## tetragonal Co2HfO4 in P41
PBE+U results
volume: 12 A^3/atom

## tetragonal NbOCl3 in P42/mnm
r2SCAN+D3(BJ) results
lattice constant a: 10.92 Å
c-axis length: 3.792 Å
calculated density: 3.161 g/cm^3
⟨dNN⟩: 2.186 Å
minimum distance from O to its nearest neighbors: 1.910 Å
first-shell O bond distance (max.): 1.910 Å
experimental value: a = 10.87, c = 3.96 Å (tetragonal), density = 3.05 g/cm³

## WS2, 2D sheet
PBE results
softest optical mode frequency at q = 0 (negative if unstable): 286.9 cm-1

## rhombohedral KLiTa2O6 in R32
HSE06@PBE results
calculated minimum direct energy gap: 4.380 eV